DFT results

| crystal | space group | system | functional | remark | gallium-69 hyperfine parameter along the principal axis of weakest coupling [MHz] | middle principal value of A(⁶⁹Ga) by magnitude [MHz] | largest-magnitude principal value of the ⁶⁹Ga hyperfine tensor [MHz] |
|---|---|---|---|---|---|---|---|
| zinc-blende InP | F-43m | Ga on P's site, charge +3, spin 1/2, about Cs symmetry, nucleus: Ga with 1 P at 2.67 Å and 3 In at 2.78 to 3.02 Å, part of the defect and with the most spin | HSE06 | this charge is never the stable one; the isotropic part lacks core polarization | -107 | -355 | -371 |